DFT results

Q: What does TASK give for monoclinic lead cobalt tungstate (space group C2/m)?
A: The magnetic moment per atom is 0.3 μ_B/atom.

Task: estimate the r2SCAN+SOC result for trigonal Fe3Al2Si (space group P-3m1) (biaxially strained by +1% in the (0001) plane).
Answer: magnetic moment per atom 0.2 μ_B/atom

Q: What does TM give for tetragonal PtPd3Ni4 (space group I4/mmm)?
A: The magnetic moment per atom is 0.6 μ_B/atom.

Task: estimate the DFT (LDA) result for NpCuNO (space group P4/nmm).
Answer: magnetic moment per atom 0.7 μ_B/atom

Task: estimate the HSE03 result for MnRh4Au (space group P-1).
Answer: magnetic moment per atom 0.6 μ_B/atom

Q: What does DFT (r2SCAN) give for tetragonal ScNbMn2 (space group P4/mmm)?
A: The magnetic moment per atom is 1.0 μ_B/atom.

Q: What does HSE12 give for hexagonal Y6FeBi2 (space group P-62m)?
A: The magnetic moment per atom is 0.1 μ_B/atom.

Q: What does DFT (r2SCAN) give for cubic Tl2RhF6 (space group Fm-3m) (-3% strain along [110], no Poisson relaxation)?
A: The magnetic moment per atom is 0.1 μ_B/atom.

Q: What does BEEF-vdW give for orthorhombic CoRuNi2 (space group Pmm2) (Pmm2 configuration)?
A: The magnetic moment per atom is 0.5 μ_B/atom.

Q: What does DFT-PBEsol give for BaIrSiO6 (space group P312) (+6.75% shear strain between [0001] and [11-20])?
A: The magnetic moment per atom is 0.1 μ_B/atom.

Task: estimate the DFT-PBEsol result for cubic Cr2AuSe4 (space group Fd-3m) (moments at tetrahedral angles).
Answer: magnetic moment per atom 0.0 μ_B/atom

Task: estimate the HISS result for tetragonal MnGe4Se5 (space group I4) (remark: not the ground state).
Answer: magnetic moment per atom 0.5 μ_B/atom